DFT results

Task: estimate the HSE06 result for Ag2InGaO4 in P-3m1.
Answer: onset of strong absorption (10 per μm) 4.278 eV, reflectance at 589 nm 14.66 %, refractive index at 589 nm 2.241, extinction coefficient at 589 nm 0.000, refractive index at 193 nm 1.624 and extinction coefficient at 193 nm 1.371

Task: estimate the r2SCAN+D3(BJ) result for HfTiTe4 in P2/c.
Answer: shortest distance from Ti to another atom 2.773 Å

Q: What does HSE06 give for Pb4AgAuO6 in Cmcm, orthorhombic (at 20 GPa)?
A: The calculated band gap is 1.1 eV.

Q: What does r2SCAN+D3(BJ) give for C16H10ZnN4O2 in P-1 (remark: doubtful)?
A: The mean electron effective mass is 6.32 m_e.

Q: What does AM05 give for Ti2ZnGa in P4/mmm, tetragonal?
A: The calculated band gap is 0.0 eV.

Task: estimate the r²SCAN result for Ba2ScBiO6 in P4/mmm (P4/mmm order with 33% unlike pairs).
Answer: density 6.934 g/cm³ and mean distance to the nearest neighbour 2.238 Å

Q: What does MACE-MPA-0+D3(BJ) (machine-learned potential) give for Sc2TaNbO8 in P2?
A: The lowest optical phonon at the zone centre (negative if imaginary) is 112.5 cm⁻¹.

Task: estimate the r2SCAN+rVV10 result for WCo3Si5 in I-4m2 (+0.8% biaxial strain in the (001) plane).
Answer: volume 13 Å³/atom

Q: What does GW (G₀W₀@HSE06) give for Y2ScInO6 in R-3, rhombohedral?
A: The calculated smallest direct gap is 6.456 eV and the median energy of the optical transitions is 10.47 eV.

Task: estimate the PET-OMat-S (machine-learned potential) result for AlB2-type YB2 in P6/mmm, hexagonal.
Answer: bulk modulus 150 GPa

Task: estimate the PET-OMAD-S (machine-learned potential) result for In5AlP4Sb2 in Cm.
Answer: elastic Debye temperature 257.9 K

Task: estimate the SevenNet-0 (machine-learned potential) result for CrFe4Rh in F-43m, cubic (remark: without LO-TO splitting).
Answer: highest zone-center phonon frequency 467 cm-1

Task: estimate the GGA-PBEsol result for InAl5N6 in P3m1, trigonal (-3% biaxial strain in the (0001) plane, other dimensions held).
Answer: hole mass (harmonic mean over directions) 0.773 m_e, energy relative to the unstrained cell 31.22 meV/atom and mean in-plane stress, positive in tension -15.58 GPa

Q: What does GFN1-xTB (tight binding) give for Si2C3 in C2/m, monoclinic?
A: The calculated band gap is 1.3 eV.

Q: What does r²SCAN give for Zr2TeSe in P-6m2, hexagonal?
A: The formation energy is -1.2 eV/atom.

Task: estimate the rVV10 result for Al2Te5 in C2/c, monoclinic.
Answer: density 4.905 g/cm³, mean distance to the nearest neighbour 2.708 Å, lattice constant a 16.21 Å, lattice constant b 4.243 Å, lattice constant c 41.51 Å and β of the conventional cell 100.2 °